crystal, space group, system, method, remark, highest zone-center phonon frequency [cm⁻¹]
Li2TiI6, "R-3, rhombohedral", keeping the Li2HfI6 lattice, r²SCAN+D3(BJ), without LO-TO splitting, 267
1T-NbSe2, P-3m1, at 4 GPa, BEEF-vdW, without LO-TO splitting, 309